## corundum (Al2O3), copper at the aluminum position, charge -1, spin 1/2, about C1 symmetry, nucleus: Al with 6 O at 1.84 to 1.98 Å, 3.54 Å from the atom with the most spin
HSE results
remark: the isotropic part lacks core polarization
smallest-magnitude principal component of A(²⁷Al): 1.72 MHz
²⁷Al principal hyperfine constant Aii (middle in magnitude): 2.07 MHz
²⁷Al principal hyperfine constant Aii (largest in magnitude): 4.13 MHz

## wurtzite AlN (P63mc), aluminum-on-nitrogen antisite defect, charge +3, spin 1/2, about C1 symmetry, nucleus: Al with 4 N at 1.84 to 1.90 Å, 4.57 Å from the atom with the most spin
HSE results
remark: this charge is never the stable one; the isotropic part lacks core polarization
smallest-magnitude principal component of A(²⁷Al): 15.4 MHz
²⁷Al principal hyperfine constant Aii (middle in magnitude): 15.5 MHz
²⁷Al principal hyperfine constant Aii (largest in magnitude): 19.7 MHz